Computed values

crystal & symmetry & system & method & remark & result \\
\hline
Ta5NbN3 & R3 & neutral V_Nb, relative to the pure elements, supercell of 36 atoms & PET-OMat-S (machine-learned potential) & - & ΔEf 1.71 eV \\
Ti3Cu4Si2 & P-62m & neutral Ti_Cu (12-fold site), 27-site supercell & vdW-DF-cx & - & DOS within ~0.4 eV of EF 0.620 states/eV per atom \\
Hf3N2O3 & Cmc2_1 & - & DD-r2SCANH & - & computed largest eigenvalue gap in the neighborhood of the Fermi level 5.216 eV; computed E_gap (HOMO-LUMO) 5.216 eV \\
Cu7Sn & Fm-3m & - & AM05 & doubtful & DOS within ~0.4 eV of EF 0.298 states/eV per atom \\
Sn3Br2I4 & P-3m1 & neutral V_I (site 2 of 2), 36-site supercell & r2SCAN+rVV10 & - & computed largest eigenvalue gap in the neighborhood of the Fermi level 0.428 eV; computed E_gap (HOMO-LUMO) 0.215 eV \\
Cd2HgTe3 & Pmn21 & - & r2SCAN & - & volume per atom 35.3 A^3/atom \\
(100) Ag2GeSTe2 surface & Cmc2_1 & t_film = 13.0 Å & HSEsol & - & VBM depth below vacuum 5.47 eV \\
Zr5Pb3Se & P63/mcm & P substituting for Se, 1 in 4 & PET-OMat-S (machine-learned potential) & - & ΔE_sub -0.46 eV \\
YRh4Ga2Al & R-3m & - & PBEsol & - & DOS within ~0.4 eV of EF 0.292 states/eV per atom \\
Ge2Mg2S3Te & Cm & - & M11-L & - & absorption edge at α = 10 μm⁻¹ 2.434 eV; reflectance R at λ = 589 nm 32.38 %; index of refraction n for 589 nm light 3.639; extinction coefficient at 589 nm 0.074; index of refraction n for 193 nm light 1.844; extinction coefficient at 193 nm 2.012 \\
VNi2Ga & P4/mmm & (110) surface, 3.7 Å film & r2SCAN & - & surface energy γ 1.97 J m⁻² \\
Cd3AlGa2As3Se3 & Cm & - & r2SCAN & - & average bond length from Al to its 4 closest atoms 2.470 Å; average bond length from Ga to its 4 closest atoms 2.481 Å \\
YRuIn3 & Pm-3m & neutral In_i, relative to the pure elements, supercell of 30 atoms & SG4 & doubtful: it includes the strain energy of another functional's geometry & ΔEf 2.32 eV \\
(100) iridium tetrafluoride surface & Fdd2 & t_film = 14.0 Å & LDA & doubtful: the smearing may have much effect on the result & largest local magnetic moment (spin contribution) 1.730 μB \\
La3Pt4 & R-3 & Ca substituting for La, 1 in 12 & HSE06 & doubtful: it includes the strain energy of another functional's geometry & ΔE_sub 0.75 eV \\
Sr6TiO8 & Fm-3m & - & HSE06 & doubtful: two programs disagree under PBEsol & CBM effective mass 0.57 m_e \\